DFT results

## rock-salt SrO [Fm-3m], +1.6% biaxial strain in the (001) plane
DD-r2SCANH results
calculated band gap: 6.0 eV
expt.: unstrained SrO (Fm-3m): band gap = 6.0 eV

## RuZr₂N₃ [No. 164], fixed Zr₂NbN₃ cell
DFT (PBEsol) results
density of states within about 0.2 eV of the Fermi level: 0.367 states/eV per atom
Drude plasma energy (mean over directions): 4.818 eV
Drude plasma energy (in the basal plane): 4.632 eV
Drude plasma energy (along c): 5.170 eV
resistivity times mean free path, ρλ (mean over directions): 12.19 10⁻¹⁶ Ω m²
resistivity times mean free path, ρλ (in the basal plane): 13.54 10⁻¹⁶ Ω m²

## Y₄AsP₂Te [No. 65]
MS0 results
volume: 25 Å³/atom

## IrTi₂Si₃ [No. 123], fixed Ru₂IrSi₃ cell
DFT (PBEsol) results
resistivity times mean free path, ρλ (along c): 14.27 10⁻¹⁶ Ω m²

## Zn₃PbTe₄ [No. 215]
optB88-vdW results
energy of formation: -0.3 eV/atom

## MgMo2Au3 [P4/mmm], on the lattice of MgMo2Rh3
DFT (PBEsol) results
density of states within about 0.2 eV of the Fermi level: 0.676 states/eV per atom
Drude plasma energy (mean over directions): 6.050 eV
Drude plasma energy (in the basal plane): 6.971 eV
Drude plasma energy (along c): 3.555 eV
resistivity times mean free path, ρλ (mean over directions): 8.314 10⁻¹⁶ Ω m²
resistivity times mean free path, ρλ (in the basal plane): 6.345 10⁻¹⁶ Ω m²

## Au₃W [No. 47]
DFT (PBEsol) results
lowest optical phonon at the zone centre (negative if imaginary): 56.19 cm⁻¹

## Ag3Si2 [R-3m], on the lattice of Cu3Si2
DFT (PBEsol) results
density of states within about 0.2 eV of the Fermi level: 0.241 states/eV per atom

## MoHf₂C₃ [No. 164]
PBEsol+DMFT results
largest lasting moment of a d shell in the paramagnet: 0.054 μB
largest instantaneous moment of a d shell: 1.740 μB
mass enhancement of the quasiparticles: 1.065

## Cd₂AsI [No. 122], fixed Cd₂AsBr cell
HSE06 hybrid DFT results
calculated smallest direct gap: 1.579 eV

## Al₂ZnMo [No. 139]
PBEsol+SOC results
density of states within about 0.2 eV of the Fermi level: 0.096 states/eV per atom

## PtRh₅ [No. 65]
r2SCAN meta-GGA results
volume: 14 Å³/atom

## AuTi₄AsO₂ [No. 187]
DFT (PBEsol) results
density of states within about 0.2 eV of the Fermi level: 0.462 states/eV per atom
shear modulus (Hill average): 87.58 GPa
Young's modulus (Hill average): 226.4 GPa
elastic constant C11: 270.3 GPa
elastic constant C12: 117.8 GPa
elastic constant C13: 139.1 GPa

## Be₄CdS₂Se₃ [No. 44]
PET-MAD-S 1.6 (machine-learned potential) results
lowest optical phonon at the zone centre (negative if imaginary): 50.93 cm⁻¹

## Sn₄AgCo [No. 123]
DFT-LDA results
volume: 21 Å³/atom

## SrSiN₂ [No. 122]
r2SCAN meta-GGA results
static permittivity: 14

## Y₂SiSe [No. 123]
MS2 results
remark: doubtful: it includes the strain energy of another functional's geometry
energy of formation: -1.4 eV/atom

## potassium nitrite (KNO₂) [No. 38]
r2SCAN meta-GGA results
energy of formation: -1.0 eV/atom
expt.: KNO2 (orthorhombic): formation enthalpy = -369.82 kJ/mol (298.15 K)

## AgRhTe₄ [No. 10]
DFT (PBEsol) results
calculated band gap: 0.0 eV

## In₃Sc₂Y [No. 123]
r2SCAN+SOC results
calculated band gap: 0.0 eV

## Al₂Ga₂AsSb₃ [No. 8]
DFT (PBEsol) results
hole mass (harmonic mean over directions): 0.111 m_e

## Al₂Mo₃W₃C₄ [No. 164]
HSE06 hybrid DFT results
energy of formation: 0.1 eV/atom

## InRu₂Cr [No. 166]
PBEsol+SOC results
remark: not the ground state
density of states within about 0.4 eV of the Fermi level: 1.032 states/eV per atom
largest spin moment on one atom: 1.621 μB
largest orbital moment on one atom, in size: 0.012 μB

## Sc₄CNO₂ [No. 139]
optB88-vdW results
remark: doubtful: it includes the strain energy of another functional's geometry
energy of formation: -2.5 eV/atom

## B₃Al₃P₂Sb₄ [No. 156]
r2SCAN meta-GGA results
calculated band gap: 0.0 eV

## AlKSeTe [No. 24], [010] axis strained uniaxially by +3.6%
DFT (PBEsol) results
calculated smallest direct gap: 2.212 eV

## Sr₂AsCl [No. 166]
AM05 results
volume: 31 Å³/atom

## CaAuH3 [R3m]
HSE12s results
calculated band gap: 1.0 eV

## Sc3Ga2Al2N7 [R-3m]
HSE06 hybrid DFT results
energy of formation: -1.2 eV/atom

## In2N [I41/amd]
PET-OMat-S (machine-learned potential) results
volume: 18 Å³/atom

## CuAgLa₂ [No. 225]
BEEF-vdW results
lowest optical phonon at the zone centre (negative if imaginary): 63.83 cm⁻¹

## HfBaP₂O₈ [No. 164]
r2SCAN meta-GGA results
energy of formation: -3.1 eV/atom